Calculated properties

| crystal | space group | functional | volume [Å³/atom] |
|---|---|---|---|
| trigonal ZrPb2S5Se | P3m1, #156 | r²SCAN+D3(BJ) | 24.5 |